Simulation summary

HSE06+D3 predicts that a free-standing 2D crystal of Mo₃S₃SeTe₂ [Cm, monoclinic] (1 layer) (remark: doubtful) has an E_vac − E_VBM of 5.25 eV. DFT-HSE06 gives a neutral S vacancy (site 1 of 2) in CsScS2 [R3m] (28-atom cell) (remark: doubtful: the moment doesn't fit the electron count, so bands are partly filled on this k-mesh) a theoretical largest E_g near the Fermi energy of 2.222 eV, a theoretical ε(lowest unoccupied) − ε(highest occupied) of 0.000 eV, a total magnetic moment per cell of 0.750 μB and a maximum site-projected spin moment of 0.061 μB. PBEsol+DMFT predicts that a neutral Cr vacancy in Cr4ZnGaS8 [I-4m2] (28-atom cell) has a largest screened d-shell local moment in the paramagnetic phase of 3.113 μB and a maximum instantaneous local moment of a d shell of 3.334 μB. DFT-r2SCAN gives Hf₃Au₂CuAl₃ [P-62m, hexagonal] a length of lattice vector a of 6.736 Å, a lattice parameter c of 4.011 Å, a ρ of 11.32 g/cm^3, an average nearest-neighbor distance of 2.644 Å and a minimum nearest-neighbour distance of 2.573 Å. r²SCAN+D3(BJ) predicts that Hg substituting for Zn in Ti5ZnGa2 [C2/m] (1 in 4) has an energy of substitution of 0.10 eV. PET-OMat-S (machine-learned potential) predicts that NiPt7Al4 [Pm] has a speed of sound (shear waves, polycrystal) of 2.132 km s⁻¹ and a Θ_D (elastic) of 292.4 K. DFT-PBEsol predicts that aluminum substituting for indium (Al_In) in Mg₂NbRh₄In [P4/mmm, tetragonal] (1 in 4) has an energy of substitution of -0.95 eV. TM predicts that WMo2VS8 [P3m1] has a density of electronic states g(E) within roughly 0.4 eV on either side of the Fermi level of 0.135 states/eV per atom, a spin polarization P close to the Fermi level of -30.30 % and a maximum site-projected spin moment of 0.802 μB. PET-OMat-S (machine-learned potential) gives copper substituting for gold (Cu_Au) (next to 7 Al) in CoAu₃Al₆ [P3m1, trigonal] (1 in 12) an energy of substitution of 0.53 eV. DFT-r2SCAN predicts that gold substituting for magnesium (Au_Mg) (14-fold site) in Ba₄Mg₃Ag [P4/mmm, tetragonal] (1 in 12) has a density of electronic states g(E) within roughly 0.4 eV on either side of the Fermi level of 0.906 states/eV per atom. DFT-r2SCAN gives CaFeGe₂O₆(001) [C2/c, monoclinic] (5.2 Å film) a magnetic moment of 0.40 μB per atom. DFT-PBEsol gives TiTa₂Ru₄Al [P4/mmm, tetragonal] an elastic tensor component C33 of 420.8 GPa, an elastic tensor component C44 of 106.0 GPa, a Hill-averaged Poisson ratio of 0.309, a polycrystalline P-wave velocity of 5.719 km s⁻¹, a speed of sound (shear waves, polycrystal) of 3.007 km s⁻¹ and a Θ_D (elastic) of 409.9 K.